- HfCoNiIn [F-43m], Pd substituting for Ni, 1 in 8: r2SCAN meta-GGA substitutional energy -0.41 eV